DD-RSH-CAM predicts that a substitutional phosphorus impurity at the sulfur site in greenockite (cadmium sulphide) (remark: a charge may not be stable; this method missed its lab check) has a (+3/+4) transition level above the valence band of 0.09 eV, a (+3/+4) transition level below the conduction band of 2.72 eV, a (0/+1) donor level above the valence band of 0.97 eV, a (0/+1) donor level below the conduction band of 1.84 eV, a (-1/0) acceptor level above the valence band of 1.20 eV and a (-1/0) acceptor level below the conduction band of 1.61 eV. As measured, CdS (P63mc) has a defect level above the valence band of 0.78 eV (for P, deep acceptor, substitutional) and a defect level above the valence band of 600 meV (for P, acceptor).
HISS gives Sn on Hf's site next to a vacancy of O in monoclinic HfO2 (P21/c) (on the O site with 3 Hf neighbours at a mean 2.08 Å, net spin 0 μB at charge +2 and 1 μB at charge +1, in a metastable form at charge +1) (remark: one charge is never the lowest (negative U); this method missed its lab check) a (+1/+2) double donor level above the valence band of 4.10 eV and a (+1/+2) double donor level below the conduction band of 2.47 eV.
DFT-r2SCAN gives a vacancy of N next to a vacancy of Si in Si2N2O (Cmc21) (in its lowest form at each charge) (remark: not checked against measurements) a (0/+1) donor level above the valence band of 0.34 eV, a pressure derivative of the (+1/0) level position above the valence-band maximum of 4 meV/GPa and a linear pressure coefficient of E_CBM − ε(+1/0) of 62 meV/GPa.
DFT-HSE06 predicts that O interstitial in 2:1:1 (In:Ga:Zn) amorphous In-Ga-Zn oxide (at a site where it rests at charge 0 as a peroxide ion, with O bonded to Zn at 2.09 Å, Zn at 2.13 Å, In at 2.36 Å, and O bonded to Ga at 1.95 Å, Zn at 2.08 Å, In at 2.36 Å) (remark: a learned potential made the glass; not checked against measurements, and a related check on crystals missed; one site in one model; includes a lasting rearrangement of the glass) has a (-2/0) transition level above the valence band of 1.41 eV.
DFT-r2SCAN predicts that Si on Al's site in theta-Al2O3 (C2/m) (in its lowest form at each charge) (remark: not checked against measurements) has a (-1/+1) transition level above the valence band of 5.37 eV, a pressure derivative of the (+1/-1) level position above the valence-band maximum of 19 meV/GPa and a linear pressure coefficient of E_CBM − ε(+1/-1) of 26 meV/GPa.
G0W0 from r²SCAN + r²SCAN relaxation energies predicts that a substitutional lead impurity at the gallium site in CuAu-I GaAlAs2 (alloy with ordered site occupancies) (remark: spin-orbit coupling matters here, and is left out; not converged with the cell's size; not checked against measurements) has a (0/+1) donor level above the valence band of 1.38 eV and a (-1/0) acceptor level above the valence band of 1.77 eV.
DFT-HSE06 gives substrate-free 1L 2H-MoS2 with one Cl adatom (remark: such values missed their lab check) a (0/+1) donor level above the valence band of 0.55 eV, a (0/+1) donor level below the conduction band of 1.67 eV, a (+1/0) charge transition level relative to the vacuum level of -5.83 eV, a (-1/0) acceptor level above the valence band of 1.49 eV, a (-1/0) acceptor level below the conduction band of 0.73 eV and a (0/-1) charge transition level relative to the vacuum level of -4.88 eV.
DD-RSH-CAM predicts that a substitutional erbium impurity at the hafnium site in orthorhombic HZO (Cmmm) (remark: a lower state may be missing; the carriers may be the host's own; a charge may not be stable; this method missed its lab check; 4f levels left out) has a (0/+1) donor level above the valence band of 0.80 eV and a (0/+1) donor level below the conduction band of 5.65 eV.
DFT-r2SCAN predicts that N on O's site in amorphous In-Ga-Zn oxide (In:Ga:Zn = 1:1:4) (at an O site originally bonded to Zn at 1.99 Å, Zn at 2.03 Å, Zn at 2.04 Å, Zn at 2.09 Å) (remark: a learned potential made the glass; not checked against measurements, and a related check on crystals missed; one site in one model) has a (-1/+1) transition level above the valence band of 0.38 eV.
DFT-HSE06 gives Ru on Al's site in wurtzite AlN (P63mc) (remark: less sure for a partly filled d or f shell; the host's gap may be too narrow) a (+1/+2) double donor level above the valence band of 0.83 eV, a (+1/+2) double donor level below the conduction band of 4.77 eV, a (0/+1) donor level above the valence band of 2.77 eV, a (0/+1) donor level below the conduction band of 2.83 eV, a (-1/0) acceptor level above the valence band of 3.45 eV and a (-1/0) acceptor level below the conduction band of 2.15 eV.
DD-r²SCAN predicts that the complex formed by a hydrogen interstitial and a lattice vacancy in germanium (total magnetic moment 0 μB for q = -1 and 1 μB for q = -2) (remark: the spin is unsure; depends on the cell's size) has a (-2/-1) double acceptor level above the valence band of 0.36 eV and a (-2/-1) double acceptor level below the conduction band of 0.34 eV.
DD-RSH-CAM predicts that a substitutional indium impurity at the hafnium site in tetragonal hafnium orthosilicate (I41/amd) (remark: a lower state may be missing; a charge may not be stable; this method missed its lab check) has a (-1/0) acceptor level above the valence band of 1.65 eV and a (-1/0) acceptor level below the conduction band of 7.22 eV.